First-principles data

compound & space group & system & method & remark & result \\
\hline
zinc-blende AlAs & F-43m & Sb on Al's site, neutral & DFT (r2SCAN) & - & Sb–As distance to the 4 nearest As neighbors 2.76 Å; Sb–As bond-stretching force constant (4 nearest As neighbours) 4.2 eV/Å² \\
aqueous cleavage of the Sn-O bond of Sn(OH)3-OIn(OH)2(H2O) (a cluster model of an oxide of In, Ga, Zn or Sn, such as IGZO or ITO) by H3PO4 & - & 3 additional explicit H₂O, etchant at 1 mol L⁻¹, path starting with binding of the new group at the metal center & r2SCAN-D4/SMD//B3LYP-D4 & this method missed its lab check; the change with temperature is unreliable; the metal has fewer neighbors than in many solids, so may react far more easily than its film; the metal may hold too few waters; ωB97M-V's barriers on metals are below measured ones; forms with a further bridge, which can be much lower, were left out & log10 of the pseudo-first-order Eyring rate constant per bond in s⁻¹ at 80 °C and 1 mol/L etchant 2.7; log10 of the pseudo-first-order Eyring rate constant per bond in s⁻¹ at 160 °C and 1 mol/L etchant 4.6 \\
Cu in place of one Al atom 5.5 Å below the Al-terminated γ-TiAl(110) surface & - & indices of the four-atom cell & rev-vdW-DF2 & this method missed its lab check on pure metals & substitutional formation energy E$_{form}$ (Cu supplied by solid copper, Al removed to solid aluminum) 0.69 eV \\
N-site-doped GaN (P63mc, [Si]/([Si]+[N]) = 6.25%, N_Si = 2.7×10²¹ cm⁻³) & - & periodically repeated neutral dopants, lattice constants fixed at the undoped r2SCAN values, no SOC & DFT (r2SCAN) & not checked against measurements; the valence band edge is ill-defined & calculated mean energy of the second-lowest majority-spin impurity band in the gap (above the valence band edge) 1.21 eV; calculated bottom of the second-lowest majority-spin impurity band in the gap (above the valence band edge) 0.64 eV; calculated top of the second-lowest majority-spin impurity band in the gap (above the valence band edge) 1.76 eV; filling of the second-lowest majority-spin impurity band in the gap 80 %; share on Si of the second-lowest majority-spin impurity band in the gap 25 %; proportion of the second-lowest in-gap impurity band localised on the neighbours of Si (majority spin) 32 % \\
AlN(10-10) slab with a single H adsorbed on every top-layer N and a single NH$_2$ on every top-layer Al & - & band of the scissor of NH2 bonded to Al (one mode per cell) at the reacting site after the step N-H* + SiMe3(NMe2) → N-SiMe3* + HNMe2, slab model with a cell area of 0.9 nm² & r2SCAN+rVV10 & not checked against measurements; the product may have lower forms & IR band intensity per simulation cell (electric field along the surface normal) 6.1 km/mol \\
rutile TiO$_2$ supercell (8 formula units) containing 2 interstitial Li plus 2 Y substituting for Ti & - & lowest arrangement found, stress-free, space group Ima2 & r2SCAN+rVV10 & not checked against measurements & relative contribution of O orbitals to the VB edge 0.98; Ti weight at the conduction band minimum (CBM) 0.93; O weight at the conduction band minimum (CBM) 0.05 \\
pyridine adsorbed on Ge(100)-(2×1), with one Cl on each dimer atom & - & intact molecule, surface coverage 0.78 nm^-2 & RPBE-D3//r2SCAN+rVV10 & not checked against measurements; a bond of the surface opens & adsorbate binding energy E$_b$ (more negative = stronger binding) -0.24 eV \\
Mo-doped monoclinic ZrO$_2$ (P21/c) with 6.25% of cation sites doped and charge-compensating cation vacancies on 3.12% of cation sites & - & zero pressure, one Zr$_{29}$Mo$_2$O$_{64}$ SQS & r2SCAN+rVV10 & not checked against measurements & total energy relative to the ferroelectric orthorhombic phase (Pca21) -33.1 meV per formula unit \\
reaction of adsorbed Si$_2$H$_6$ with adsorbed F to form adsorbed SiH$_3$SiH$_2$ and adsorbed HF on the Si-terminated (10-12) facet of TaSi$_2$ & - & - & harmonic transition-state theory on rev-vdW-DF2 & this method missed its lab check on barriers; an adsorbate has partly split; a lower path, on which other bonds change too, may exist; a much lower path may exist & log10(k$_f$/s⁻¹) at 200 °C, per site at unit coverages -9.2; log10(k$_f$/s⁻¹) at 300 °C, per site at unit coverages -5.0; log10(k$_f$/s⁻¹) at 400 °C, per site at unit coverages -2.0 \\
an adatom of H on free-standing monolayer 1T-ZrSe2 & - & - & r2SCAN+rVV10 & a shallow level, mostly set by the cell's size; depends on the cell's size; such values missed their lab check & (+/0) level relative to the valence band maximum 0.66 eV; (+/0) level's depth below the conduction band minimum 0.18 eV; defect level ε(+1/0) with respect to the vacuum level -5.33 eV \\
N at the (530)[001] Σ17 symmetric tilt GB in bcc Mo & - & most favorable segregation site, 1 solute per 0.87 nm² & DFT (r2SCAN) & - & shortest N–Mo interatomic distance involving the solute 2.02 Å; Bader charge of the N solute -1.53 e; V$_{Voronoi}$ of the N solute 9.9 Å3 \\
wurtzite-structure Al$_{0.75}$Sc$_{0.25}$N with 6.25% cation-site occupancy by silicon and 2.08% charge-compensating metal-site vacancies & - & (0001) film, equibiaxial strain -1%, one SQS realization (Al$_{32}$Sc$_{12}$Si$_3$N$_{48}$), single polarization domain & DFT (PBEsol) & the same calculation in r2SCAN+rVV10 missed its lab check & clamped-film piezoelectric coefficient d$_{33}$,f along the film normal 8.50 pm/V \\
amorphous Ga-Zn-O with Ga:Zn = 2:1 & - & Ga atom (bonded to 4 O; 3.06 Å from the defect) (the higher in coupling of 2 such) at interstitial H (charge +1; as a hydroxyl; nearest metals Zn at 2.3 Å, Ga at 2.4 Å, Zn at 2.6 Å, Zn at 2.8 Å and Ga at 3.1 Å) & HSE06 on r2SCAN geometries & such values missed their lab check; a learned potential made the glass & ⁷¹Ga NMR quadrupolar coupling parameter C_Q 14.1 MHz \\
hydroxylated bixbyite In2O3(111), with 3.4 bridging OH per nm² & - & surface O atom (bonded to 4 In; 1.9 Å below the surface's top heavy atom; one of 9 alike) & r2SCAN ΔSCF on r2SCAN+rVV10 geometries & - & E$_B$(O 1s) (E$_{vac}$ = 0, calibrated to one experimental line) 534.00 eV; O 1s BE shift from the substrate signal 0.13 eV; O 1s CLS in the initial-state approximation, relative to the substrate peak 0.20 eV; final-state relaxation term in BE(O 1s) − BE(substrate O 1s) -0.07 eV \\
the reaction CH3CH(CH3)CHC(CH3)CH3* → CH3C(CH3)CHC(CH3)CH3* + H* on Ru(0001) & - & - & harmonic transition-state theory on RPBE//rev-vdW-DF2 & - & log10 of the site-normalized backward rate constant in s⁻¹ at unit coverages, 300 °C 7.3; log10 of the reaction probability per incident gas molecule at 300 °C -13.1 \\
gaseous MoS2 & - & name: molybdenum disulfide & binary-encounter-Bethe (BEB) theory on Hartree-Fock orbitals with an ωB97M-V threshold & not checked against measurements; its ionization threshold is unsure; Hartree-Fock's electronic state may differ from DFT's & maximum total ionisation cross section by electron impact 12.2 Å²; electron energy at the peak of the ionisation cross section 62 eV \\
bare Rh(111) surface & - & C atom (in CH3Cl2Si; bonded to 3 H and Si) of reacted SiMeCl3 (split into CH3Cl2Si (on Rh) and Cl (on Rh)), adsorbed at a surface density of 1.01 × 10¹⁴ per cm² & PBEsol ΔSCF on r2SCAN+rVV10 geometries & its lab check passed, but had no case like this; other products may be lower & C 1s core-electron binding energy (CEBE) from E$_F$ on a scale anchored to one measured line 284.01 eV \\
surface reaction PH$_2$* → PH* + H* on the Si-terminated IrSi(011) surface (axes b < a < c) & - & - & r2SCAN+rVV10//rev-vdW-DF2 & not checked against measurements & ΔE$_r$ (each adsorbed species calculated separately) -0.22 eV \\
gaseous SnCl3(NiPr2) & - & name: trichloro(diisopropylamido)tin & ωB97M-V//ωB97X-D3(BJ) & not checked against measurements & vertical ionisation energy (VIE) 8.51 eV; vertical first electron affinity 0.42 eV; electron affinity (adiabatic) 1.90 eV; anion VDE 3.27 eV \\
isolated neutral Cr–Ag atom pair & - & pair energy minus the sum of the isolated-atom energies, lowest state found & scalar-relativistic MP2 & not checked against measurements & interaction energy at a separation of 0.7 Å 564.1 eV; interaction energy at a separation of 0.8 Å 328.8 eV; interaction energy at a separation of 0.9 Å 200.6 eV; interaction energy at a separation of 1 Å 126.2 eV; interaction energy at a separation of 1.1 Å 80.64 eV; interaction energy at a separation of 1.2 Å 52.30 eV \\
H migration toward the Si-terminated (111) face of CoSi$_2$ from below & - & the most weakly bound atom of an adsorbed layer of 10.1 H atoms/nm² (5 per cell), with the others left on the surface, from its most stable site up to 2.58 Å deep to that on the surface, no tunneling & r2SCAN+rVV10 + harmonic transition-state theory on rescaled rev-vdW-DF2 geometries and vibrations & not checked against measurements; the thin clean slab is slightly more stable with its upper planes slid; rough, as the saddle is mainly a motion of other atoms; the saddle leads to a state with another adatom moved & log10 k (k in s⁻¹) at 200 °C 7.4; log10 k (k in s⁻¹) at 300 °C 8.4; log10 k (k in s⁻¹) at 400 °C 9.1 \\
V- and N-doped o-HfO$_2$ (Pca2₁), V on 3.12% of cation sites and N on 1.56% of anion sites & - & zero pressure, one Hf$_{31}$VO$_{63}$N SQS & hybrid DFT (HSE06) & - & tr(ε^S)/3 (static, relative) 21.6; static k value along the long a-axis at fixed strain 19.0; κ along b (static, fixed strain) 23.2; static dielectric constant along the polar c axis at fixed strain 22.8 \\
the aqueous reaction Br2 + In(OH)2(PH2)(H2O) → PH2Br + InBr(OH)2(H2O) & - & undissociated molecules at 1 mol/L in pure water, no explicit solvent & ωB97M-V/C-PCM//B3LYP-D4 & checked against only a few measurements & Gibbs free energy of reaction at 25 °C -193.5 kJ/mol \\
gas-phase reaction SeF2 + H2O → SeF(OH) + HF & - & - & ωB97M(2)//PBE0-D3(BJ) & not checked against measurements; the barrier from the reactants' complex may be much higher & one-step enthalpic barrier at 298 K, measured from the isolated reactants 109.6 kJ/mol \\
La-doped t-Hf$_{0.5}$Zr$_{0.5}$O$_2$ (P42/nmc) with 6.25% cation substitution, 1.56% charge-compensating and 3.12% uncompensated O vacancies per O site & - & zero pressure, one Hf$_{15}$Zr$_{15}$La$_2$O$_{61}$ SQS & r2SCAN+rVV10 & the tetragonal cell is distorted, and is tetragonal only on average & average Z*$_{Born}$(La) 4.33 e; average Z*$_{Born}$(Hf) 5.26 e; average Z*$_{Born}$(Zr) 5.14 e; average Z*$_{Born}$(O) -2.70 e \\
β-phase Si$_3$N$_4$(0001) covered by 6.0 OH and 6.0 NH per nm² & - & tricarbonyl(1,3-cyclohexadiene)ruthenium adsorbed, 1.50 nm² periodic slab model & transition-state theory on optB88-vdW//r2SCAN+rVV10 & not checked against measurements; the slab has a lower form & Arrhenius activation energy for molecular desorption (250 °C) 0.66 eV; log10 of the first-order rate constant for molecular desorption in s⁻¹ at 150 °C 10.1; log10 of the first-order rate constant for molecular desorption in s⁻¹ at 250 °C 11.6; log10 of the first-order rate constant for molecular desorption in s⁻¹ at 350 °C 12.6 \\
Pca2₁ HfO$_2$ with 6.25% La on cation sites, compensated by vacancies on 1.56% of O sites & - & (001) film, -3% epitaxial strain, one Hf$_{30}$La$_2$O$_{63}$ SQS supercell & DFT (PBEsol) & not checked against measurements & tr(ε^S)/3 (static, relative) 21.7; ε$_⊥$ (static, normal to the film plane, fixed strain) 23.9; average high-frequency dielectric constant ε$_∞$ 5.16; static k value along the long a-axis at fixed strain 19.1; κ along b (static, fixed strain) 22.1; static dielectric constant along the polar c axis at fixed strain 23.9 \\
Gd/Ta co-substituted Pca2₁ Hf$_{0.5}$Zr$_{0.5}$O$_2$ (Gd on 6.25% of cation sites, Ta on 6.25% of cation sites) & - & fully relaxed, one Hf$_{14}$Zr$_{14}$Gd$_2$Ta$_2$O$_{64}$ SQS, uniform shift-across (SA) switching path through Pbcm, O passing through the cation planes & DFT (LDA) & the same calculation in r2SCAN+rVV10 missed its lab check; real films switch at far lower fields & intrinsic coercive field for forward switching, from the steepest slope of the energy path 17.0 MV/cm; intrinsic switching field from the maximum slope of the energy path, backward 17.0 MV/cm \\
aqueous [BOF3]²⁻ & - & tetrahedral, singlet & B3LYP-D4/C-PCM with no outer waters & - & vibrational ZPE 33.4 kJ/mol; coordination number of B 4 \\
monoclinic ZrO$_2$ & - & (Cl$_\text{O}$ + V$_\text{O}$) complex, charge -2, spin 1/2, on the O site with 4 Zr at a mean 2.21 Å and the O site with 3 Zr at a mean 2.09 Å, about C1 symmetry, nucleus: O with 4 Zr at 2.14 to 2.30 Å, 2.3 Å from the atom with the most spin & r2SCAN on HSE06 geometries & the sign means little, as η is near 1 & e²qQ/h for ¹⁷O 0.55 MHz \\
gas-phase electron-impact dissociative ionization SnH$_2$ + e⁻ → H⁺ + SnH + 2e⁻ & - & - & B2GP-PLYP-D3(BJ)//ωB97X-D3(BJ) & not checked against measurements & thermodynamic threshold energy at 0 K 16.07 eV \\
InGaZnO$_4$ in the amorphous state & - & O atom (of a hydroxyl; neighbours Ga at 1.90 Å (which has 4 O), In at 2.29 Å (5 O); H at 0.985 Å; 0.98 Å from the defect) at interstitial H (charge +1; as a hydroxyl; nearest metals Ga at 2.4 Å, Zn at 2.5 Å, In at 2.7 Å, Ga at 2.8 Å and In at 3.1 Å) & r2SCAN with half a core hole & such values missed their lab check; a learned potential made the glass & shift in the O K-edge absorption threshold with respect to the same atom without the defect 1.98 eV; shift of the intensity-weighted mean energy of the O K-edge absorption vs. the same atom with the defect absent 1.34 eV \\